Calculated properties

K3MgCdBiO6 (space group C2) was studied in HSE06, where its formation enthalpy equals -1.47 eV atom⁻¹.
Within r2SCAN+D4, SrCaSF2 (space group P4/mmm) (2 + 2 superlattice) is found to have a mean electronic dielectric constant ε∞ of 3.521, a static refractive index n(0) averaged over directions of 1.877 and a double refraction (ne − no) of -0.136.